First-principles data

We ran HSE06 ΔSCF on r2SCAN geometries on P on In's site next to a vacancy of In in zinc-blende InP (F-43m) (charge -1, atom: In with 4 P at 2.52 to 2.60 Å, 4.0 Å from the defect) (remark: such values missed their lab check, which had only other elements; one k-point can split like atoms by about 0.3 eV) and found that its In 3d core-level shift relative to the perfect crystal is -0.56 eV.